DFT results

| Formula | Space group | System | Method | Remark | Result |
|---|---|---|---|---|---|
| chromium tetraboride (CrB4) | Immm | P_{B}, 1 in 24 | GGA-PBEsol | - | density of states within about 0.4 eV of the Fermi energy 0.158 states/eV per atom |
| InPt2ScSr | I-4m2 | neutral Vac_{Pt}, 25-atom cell | HSE | - | density of states within about 0.4 eV of the Fermi energy 0.517 states/eV per atom |
| Nb3Rh | Pm-3n | W substituting for Nb, 1 in 24 | r2SCAN-L | - | density of states within about 0.4 eV of the Fermi energy 0.931 states/eV per atom |
| AgPd4Sr | F-43m | Ba_{Sr}, 1 in 4 | MS1 | - | density of states within about 0.4 eV of the Fermi energy 0.626 states/eV per atom |
| vanadium trifluoride (VF3) | Pm-3m | neutral vanadium self-interstitial, 32-atom cell | r²SCAN | doubtful | density of states within about 0.4 eV of the Fermi energy 0.659 states/eV per atom; electron spin polarization in an energy window around EF 100 %; total magnetization of the cell 21 Bohr magnetons; largest on-site spin moment 2.835 Bohr magnetons |
| Y5P4Sb | R-3m | Si substituting for P (site 1 of 2), 1 in 12 | HSE | - | density of states within about 0.4 eV of the Fermi energy 0.145 states/eV per atom |
| Al2Ag2La | Cmme | Pt_{Ag} (4-fold site), 1 in 12 | HISS | - | density of states within about 0.4 eV of the Fermi energy 0.463 states/eV per atom |
| Ru5Co | P-3m1 | Ag substituting for Ru (site 5 of 5), 10% Ag | LDA | - | density of states within about 0.4 eV of the Fermi energy 0.954 states/eV per atom; electron spin polarization in an energy window around EF -2.11 %; total magnetization of the cell 2.026 Bohr magnetons; largest on-site spin moment 1.074 Bohr magnetons |
| Co6Ta3AsP5 | C2/m | close pair | HSE03 | - | density of states within about 0.4 eV of the Fermi energy 0.403 states/eV per atom |
| HfTiS2Se2 | P2/m | - | r2SCAN+rVV10 | doubtful: the average over energy may be far from the value at the Fermi level itself, and can even change the other way | density of states within about 0.4 eV of the Fermi energy 0.127 states/eV per atom |
| MoCr4Pt | F-43m | Fe substituting for Cr, 1 in 16 | r²SCAN | - | density of states within about 0.4 eV of the Fermi energy 0.879 states/eV per atom |
| Ti2ZnGa | P4/mmm | Li substituting for Ga, 1 in 8 | GGA-PBEsol | - | density of states within about 0.4 eV of the Fermi energy 0.893 states/eV per atom |
| TaTi4Ge3 | I4/mcm | neutral Vac_{Ge} (next to 2 Ta and 8 Ti), 32-atom cell | HSE | - | density of states within about 0.4 eV of the Fermi energy 0.557 states/eV per atom |
| kotulskite (palladium monotelluride) | - | Nb_{Pd}, 1 in 16 | HSE12s | - | density of states within about 0.4 eV of the Fermi energy 0.486 states/eV per atom |
| Al3CuAgPt | Pmm2 | Fe_{Cu}, 1 in 4 | r²SCAN | - | density of states within about 0.4 eV of the Fermi energy 0.396 states/eV per atom; electron spin polarization in an energy window around EF -4.00 %; total magnetization of the cell 1.896 Bohr magnetons; largest on-site spin moment 2.285 Bohr magnetons |
| GeIn2Te4 | C2/m | - | rev-vdW-DF2 | - | density of states within about 0.4 eV of the Fermi energy 0.377 states/eV per atom |
| Ruddlesden-Popper Cu2K3F7 | - | neutral Vac_{F} (site 3 of 3), 24-atom cell | LDA | - | density of states within about 0.4 eV of the Fermi energy 0.326 states/eV per atom; total magnetization of the cell 0.010 Bohr magnetons; largest on-site spin moment 0.010 Bohr magnetons |
| Hf3SSeTe4 | P3m1 | neutral Vac_{Te} (site 3 of 4), 36-atom cell | r2SCAN+D3(BJ) | - | density of states within about 0.4 eV of the Fermi energy 0.263 states/eV per atom |
| MoTiW2S8 | Pmm2 | As_{S} (next to 2 Mo and 1 W), 1 in 32 | rVV10 | - | density of states within about 0.4 eV of the Fermi energy 0.421 states/eV per atom |
| AlPtCoTi | I-4m2 | Hf_{Ti}, 1 in 8 | r²SCAN | doubtful: the average over energy may be far from the value at the Fermi level itself, and can even change the other way | density of states within about 0.4 eV of the Fermi energy 0.510 states/eV per atom |
| ZrLaN2 | R-3m | Mo_{Zr}, 1 in 7 | GGA-PBEsol | - | density of states within about 0.4 eV of the Fermi energy 0.292 states/eV per atom |
| Zn2IrSr | R3m | Pt_{Ir}, 1 in 8 | GGA-PBEsol | doubtful | density of states within about 0.4 eV of the Fermi energy 0.453 states/eV per atom |
| AlIn2N2As | P3m1 | - | MGGAC | - | density of states within about 0.4 eV of the Fermi energy 0.066 states/eV per atom |
| BaRhCu2 | R3m | Cs substituting for Ba, 1 in 8 | vdW-DF3-opt2 | - | density of states within about 0.4 eV of the Fermi energy 0.564 states/eV per atom |
| PdPt6Mo | P4/mmm | - | r2SCAN+rVV10 | - | density of states within about 0.4 eV of the Fermi energy 0.914 states/eV per atom |
| rock-salt ScSe | Fm-3m | Ge substituting for Sc, 1 in 16 | r2SCAN+rVV10 | - | density of states within about 0.4 eV of the Fermi energy 0.586 states/eV per atom |
| Cu6Ni4RuCo | Cm | - | GGA-PBEsol | - | density of states within about 0.4 eV of the Fermi energy 1.046 states/eV per atom; electron spin polarization in an energy window around EF -19.26 %; largest on-site spin moment 1.286 Bohr magnetons; mixing enthalpy with respect to Pm RuNi2Cu3 and Pm CoNi2Cu3 7.400 meV per atom |
| AlSc2N | P63/mmc | In_{Al}, 1 in 8 | HSE | - | density of states within about 0.4 eV of the Fermi energy 0.411 states/eV per atom |
| Pd7Ca | Fm-3m | - | r2SCAN+SOC | - | density of states within about 0.4 eV of the Fermi energy 1.107 states/eV per atom |
| ZrHf3Se7Te | P3m1 | - | HSE06+D3(BJ) | - | density of states within about 0.4 eV of the Fermi energy 0.120 states/eV per atom |
| Sr8Sb5S | I-4 | neutral Sr_{i}, 28-atom cell | GGA-PBEsol | - | density of states within about 0.4 eV of the Fermi energy 0.021 states/eV per atom |
| La6Pd13Zn4 | Im-3m | In substituting for Pd (6-fold site), 1 in 26 | r²SCAN | - | density of states within about 0.4 eV of the Fermi energy 0.367 states/eV per atom |